Computed values

| Formula | System | Functional | Remark | Result |
|---|---|---|---|---|
| NH2/NH-terminated β-Si3N4(0001) (6.0 and 6.0 nm⁻², respectively) | etch step (*N)2(*NH)Si(NH2) + HF(g) + MeOH(g) → (*N)2(*NH)SiF + CH3OH(g) + NH3(g) (HF replacing NH2, with MeOH as the proton's relay), simulation cell with a 1.50 nm² cross-section parallel to the surface | transition-state theory on ωB97M-V//r²SCAN+rVV10 with a CCSD(T) cluster correction | r2SCAN+rVV10 missed its lab check on barriers; other bonds change too | log10 k_ads→TS (s⁻¹) at 25 °C, adsorbed state as reactant -6.2; log10 k_ads→TS (s⁻¹) at 250 °C, adsorbed state as reactant 2.1; log10 k_ads→TS (s⁻¹) at 600 °C, adsorbed state as reactant 6.6 |
| OH-terminated α-cristobalite SiO2(101) with 4.9 OH nm⁻² as single silanols | reaction O-GaMe2* + tBuOH → O-GaMe(OtBu)* + CH4 (co-reactant's ligand exchange; following O-H* + GaMe3 → O-GaMe2* + CH4; the grafted Ga is bonded to one O and one OH of the surface), calculated in a cell of 1.63 square nanometers | transition-state theory on HSE06-D3(BJ)//r²SCAN+rVV10 | r2SCAN+rVV10 missed its lab check on barriers | log10 surface reaction rate constant (s⁻¹, from the adsorbed state, 100 °C) -2.3; log10 surface reaction rate constant (s⁻¹, from the adsorbed state, 200 °C) 0.9; log10 surface reaction rate constant (s⁻¹, from the adsorbed state, 300 °C) 2.9; log10 surface reaction rate constant (s⁻¹, from the adsorbed state, 400 °C) 4.4 |